DFT results

transfer of one oxygen atom from HCHO* to the surface, leaving CH$_2$*, on Mo(110) initially covered with 2.3 EtCp groups/nm², 1.75 nm² cell; r2SCAN+rVV10//rev-vdW-DF2 (remark: the same calculation in rev-vdW-DF2 missed its lab check on clean surfaces' barriers; any barrier to entering the layer is left out); E$_{TS}$ − E(gas-phase reactant): -2.13 eV
reaction Ir(MeCp)(cod)* → Ir(MeCp)* + cod* on Ir(111) precovered with 0.6 (MeCp) per nm², 1.61 nm² cell, cod: 1,5-cyclooctadiene; RPBE//rev-vdW-DF2 (remark: DFT didn't follow the whole path); E$_{TS}$ − E(gas-phase reactant): 3.04 eV
reaction Ru(EtCp)(dmpd)* → Ru(CH3C(CH)CHC(CH2)CH3)(EtCp)* + H* on Ru(10-15) precovered with 5.9 CO per nm², 1.69 nm² cell, dmpd: 2,4-dimethylpentadienyl; r2SCAN+rVV10//rev-vdW-DF2 (remark: the same calculation in rev-vdW-DF2 missed its lab check on clean surfaces' barriers; the barrier may be too high, as the path starts above the reactants' lowest state; any barrier to entering the layer is left out); E$_{TS}$ − E(gas-phase reactant): -3.89 eV